- SnCu₂Ag (space group Ama2): HSE06 hybrid DFT (remark: doubtful: it includes the strain energy of another functional's geometry) formation energy per atom 0.02 eV/atom
- Zn2SSe (space group P3m1): AM05 V/N 21.4 Å^3/atom
- Cd2AsI (space group I-42d): PET-OMAD-S (machine-learned potential) bulk modulus B_0 32 GPa
- FeCuN (space group P4/nmm), at 4 GPa: r2SCAN meta-GGA V/N 10.1 Å^3/atom
- CaRu2SiGe (space group I4mm): DFT (PBEsol) elastic tensor component C33 166.8 GPa, elastic tensor component C44 56.78 GPa, polarization-averaged intraband plasma energy 2.908 eV, basal-plane Drude plasma energy ħω_p 3.281 eV, Drude plasma frequency for light polarized along c 1.958 eV, ρ × λ (directional average) 23.96 10⁻¹⁶ Ω m²
- SrCaAg4S4 (space group C2/m): DFT (PBEsol) bulk modulus B_0 68 GPa
- PtZrTiS₆ (space group P3m1): HSE06+D3(BJ) V/N 19.0 Å^3/atom
- HgCd₂Mg₂Te₅ (space group R3m), (0001) in-plane biaxial strain of -3.6%: r2SCAN meta-GGA strain energy E_s 20.70 meV/atom, average in-plane normal stress (+ tensile, − compressive) -2.720 GPa
- Ag₂Mg₂Ca (space group I4/mmm), (100) in-plane biaxial strain of +1%: r2SCAN meta-GGA electronic DOS in a window of about ±0.2 eV centered on the Fermi energy 0.468 states/eV per atom
- AgCo₃Ru₂ (space group P4/mmm): r2SCAN meta-GGA (remark: doubtful) electronic DOS in a window of about ±0.2 eV centered on the Fermi energy 0.980 states/eV per atom
- HfPbK₂Te₄ (space group P2/m): HSE06 hybrid DFT formation energy per atom -0.97 eV/atom
- Mo₃TaTi₂ (space group Cmmm), +1% [100] uniaxial strain: PET-OMAD-S (machine-learned potential) V/N 15.7 Å^3/atom